1. clean a-InGaZnO4 slab, surface Zn atom (bonded to 3 O, and to 2 F of the adsorbate; 3.1 Å below the adsorbate-free surface's top heavy atom) beside reacted F2 (split into F (on Ga and Zn) and F (on Zn)), surface concentration Γ = 0.86 nm⁻²: PBEsol ΔSCF on r2SCAN+rVV10 geometries (remark: its lab check passed, but had no case like this; one small patch, and a learned potential made the glass; its calibration, in a metal, may not carry over; other products may be lower) EB(Zn 2p3/2) (adsorbate-free surface E_vac = 0, calibrated to one experimental line) 1027.40 eV
2. hydroxylated wurtzite ZnO(0001) (5.6 bridging OH/nm²), surface Zn atom (bonded to 3 O, and to Cl of the adsorbate; 1.3 Å below the adsorbate-free surface's top heavy atom) beside reacted AlMe2Cl (split into C2H6Al (on O) and Cl (on Zn)), surface concentration Γ = 0.92 nm⁻²: HSE06 ΔSCF on r2SCAN+rVV10 geometries (remark: its lab check passed, but had no case like this; the slab has an unscreened polarization field; the slab's own field lowers the top's lines by roughly 0.2 eV against the substrate's; its calibration, in a metal, may not carry over; other products may be lower) EB(Zn 2p3/2) (adsorbate-free surface E_vac = 0, calibrated to one experimental line) 1024.53 eV